formula, space group, method, ΔE_mix vs. R3 Rb2InBiCl6 and R3 Rb2InBiBr6 [meV/atom]
Rb2InBiBr4Cl2, P1, DFT-HSE06, 1.418